First-principles data

| Formula | Case | Method | ECN of Tm | Mean Tm bond length [angstrom] | ECN of Hf | Mean Hf bond length [angstrom] | ECN of O | Mean O bond length [angstrom] |
|---|---|---|---|---|---|---|---|---|
| antipolar orthorhombic (Pbca) HfO2 with Tm on 12.5% of the cation sites and compensating vacancies on 3.12% of the O sites | stress-free, one quasi-random Hf28Tm4O62 cell | r2SCAN+rVV10 | 6.7 | 2.264 | 6.6 | 2.125 | 3.4 | 2.136 |